Calculated properties

| Formula | Symmetry | Case | Method | Remark | Equilibrium Ea for Zr-vacancy-assisted diffusion from the ground-state site, Zr-rich [eV] | Activation energy for Zr-vacancy-mediated diffusion at equilibrium under Si-rich conditions, referenced to the most stable site [eV] |
|---|---|---|---|---|---|---|
| orthorhombic zirconium disilicide (ZrSi₂) | Cmcm | tantalum impurity atoms dissolved, rich limits set by the pure elements or spontaneous vacancies, ignoring other compounds | RPBE on r²SCAN geometries | the same calculation in r2SCAN missed its lab check | 8.03 | 6.11 |